Q: What does r2SCAN+D3(BJ)-ATM give for a neutral native palladium interstitial in InPd2Ti2Sb [Fdd2] (24-atom host supercell, chemical potentials taken from the elemental phases) (remark: doubtful: it includes the strain energy of another functional's geometry)?
A: The formation energy is -0.07 eV.